According to r2SCAN with HSE06 band edges, rhombohedral InScO3 in No. 148 has a p-type pinning level above the valence band edge of 0.93 eV and an n-type doping limit below the CBM of 0.35 eV.